Computed values

yttrium rhenium silicide (YRe4Si2) in #136, relaxed using the r2SCAN functional
functional: r2SCAN with spin–orbit coupling
ballistic conductance per area (across the (001) plane): 0.560 ×10¹⁵ S/m²
ballistic conductance per area (across the (100) plane): 0.323 ×10¹⁵ S/m²
ballistic conductance per area (across the (110) plane): 0.309 ×10¹⁵ S/m²
ballistic conductance per area (across the (101) plane): 0.528 ×10¹⁵ S/m²
ballistic conductance per area (across the (111) plane): 0.503 ×10¹⁵ S/m²

MAX-phase V2GaC, relaxed using the r2SCAN functional
functional: LAK
ballistic conductance per area (across the (0001) plane): 0.419 ×10¹⁵ S/m²
ballistic conductance per area (across the (10-10) plane): 0.708 ×10¹⁵ S/m²
ballistic conductance per area (across the (11-20) plane): 0.701 ×10¹⁵ S/m²
ballistic conductance per area (across the (10-11) plane): 0.703 ×10¹⁵ S/m²

hexagonal close-packed Os
functional: hybrid DFT (HSE06)
remark: not checked against measurements
ballistic conductance per area (across the (0001) plane): 1.41 ×10¹⁵ S/m²
ballistic conductance per area (across the (10-10) plane): 1.08 ×10¹⁵ S/m²
ballistic conductance per area (across the (11-20) plane): 1.13 ×10¹⁵ S/m²
ballistic conductance per area (across the (10-11) plane): 1.30 ×10¹⁵ S/m²
ballistic conductance per area (mean over all planes): 1.31 ×10¹⁵ S/m²

Heusler ScPt2In, relaxed using the r2SCAN functional
functional: LAK
remark: the lattice has imaginary phonons at 295 K in one or more functionals
ballistic conductance per area (across the (001) plane): 0.722 ×10¹⁵ S/m²
ballistic conductance per area (across the (110) plane): 0.796 ×10¹⁵ S/m²
ballistic conductance per area (across the (111) plane): 0.844 ×10¹⁵ S/m²

tetragonal Pt3Al in #127, relaxed using the r2SCAN functional
functional: hybrid DFT (HSE06)
ballistic conductance per area (across the (001) plane): 0.408 ×10¹⁵ S/m²
ballistic conductance per area (across the (100) plane): 0.546 ×10¹⁵ S/m²
ballistic conductance per area (across the (110) plane): 0.557 ×10¹⁵ S/m²
ballistic conductance per area (across the (101) plane): 0.530 ×10¹⁵ S/m²
ballistic conductance per area (across the (111) plane): 0.540 ×10¹⁵ S/m²

Ca-Ir-Sn compound CaIrSn2 in #63, r2SCAN-optimized geometry with lattice parameters a < c < b
functional: DFT (r2SCAN)
ballistic conductance per area (across the (001) plane): 0.367 ×10¹⁵ S/m²
ballistic conductance per area (across the (100) plane): 0.433 ×10¹⁵ S/m²
ballistic conductance per area (across the (010) plane): 0.272 ×10¹⁵ S/m²
ballistic conductance per area (across the (110) plane): 0.416 ×10¹⁵ S/m²
ballistic conductance per area (across the (101) plane): 0.424 ×10¹⁵ S/m²
ballistic conductance per area (across the (011) plane): 0.350 ×10¹⁵ S/m²

AlB2-type VB2 in #191
functional: r2SCAN with spin–orbit coupling
remark: not checked against measurements
ballistic conductance per area (across the (0001) plane): 1.17 ×10¹⁵ S/m²
ballistic conductance per area (across the (10-10) plane): 0.980 ×10¹⁵ S/m²
ballistic conductance per area (across the (11-20) plane): 0.983 ×10¹⁵ S/m²
ballistic conductance per area (across the (10-11) plane): 1.04 ×10¹⁵ S/m²
ballistic conductance per area (mean over all planes): 1.03 ×10¹⁵ S/m²

zirconium cobalt boride (ZrCo3B2) in #166, relaxed using the r2SCAN functional
functional: DFT-PBEsol
ballistic conductance per area (across the (0001) plane): 0.598 ×10¹⁵ S/m²
ballistic conductance per area (across the (10-10) plane): 0.300 ×10¹⁵ S/m²
ballistic conductance per area (across the (11-20) plane): 0.300 ×10¹⁵ S/m²
ballistic conductance per area (across the (10-11) plane): 0.470 ×10¹⁵ S/m²

Mo-Ir compound Mo3Ir in #223
functional: RPBE
remark: not checked against measurements; the lattice has imaginary phonons at 295 K in one or more functionals
ballistic conductance per area (across the (001) plane): 0.788 ×10¹⁵ S/m²
ballistic conductance per area (across the (110) plane): 0.867 ×10¹⁵ S/m²
ballistic conductance per area (across the (111) plane): 0.920 ×10¹⁵ S/m²
ballistic conductance per area (mean over all planes): 0.868 ×10¹⁵ S/m²

Sr2Rh5B4 in Fmmm, r2SCAN structure, axes a < b < c
functional: LAK
ballistic conductance per area (across the (111) plane): 0.394 ×10¹⁵ S/m²

B2 RhAl
functional: LAK
remark: not checked against measurements
ballistic conductance per area (across the (001) plane): 0.453 ×10¹⁵ S/m²
ballistic conductance per area (across the (110) plane): 0.399 ×10¹⁵ S/m²
ballistic conductance per area (across the (111) plane): 0.405 ×10¹⁵ S/m²
ballistic conductance per area (mean over all planes): 0.418 ×10¹⁵ S/m²

Sc-Ni compound ScNi in #221
functional: RPBE
remark: not checked against measurements
ballistic conductance per area (across the (001) plane): 0.896 ×10¹⁵ S/m²
ballistic conductance per area (across the (110) plane): 1.01 ×10¹⁵ S/m²
ballistic conductance per area (across the (111) plane): 1.06 ×10¹⁵ S/m²
ballistic conductance per area (mean over all planes): 1.01 ×10¹⁵ S/m²

lithium lanthanum germanide (LiLaGe2) in #62, crystal structure from r2SCAN, cell edges b, a, c in order of increasing length
functional: DFT (r2SCAN)
ballistic conductance per area (across the (111) plane): 0.195 ×10¹⁵ S/m²

Ta-Pt compound TaPt3 in #59, r2SCAN-optimized geometry with lattice parameters a < c < b
functional: LAK
ballistic conductance per area (across the (111) plane): 0.464 ×10¹⁵ S/m²

Sr-Au-In compound SrAuIn in #62, crystal structure from r2SCAN, cell edges b, a, c in order of increasing length
functional: LAK
ballistic conductance per area (across the (001) plane): 0.279 ×10¹⁵ S/m²
ballistic conductance per area (across the (100) plane): 0.219 ×10¹⁵ S/m²
ballistic conductance per area (across the (010) plane): 0.294 ×10¹⁵ S/m²
ballistic conductance per area (across the (110) plane): 0.280 ×10¹⁵ S/m²
ballistic conductance per area (across the (101) plane): 0.257 ×10¹⁵ S/m²
ballistic conductance per area (across the (011) plane): 0.301 ×10¹⁵ S/m²

Mo2GaC MAX phase in #194, relaxed using the r2SCAN functional
functional: DFT (r2SCAN)
ballistic conductance per area (across the (0001) plane): 0.546 ×10¹⁵ S/m²
ballistic conductance per area (across the (10-10) plane): 0.903 ×10¹⁵ S/m²
ballistic conductance per area (across the (11-20) plane): 0.905 ×10¹⁵ S/m²
ballistic conductance per area (across the (10-11) plane): 0.895 ×10¹⁵ S/m²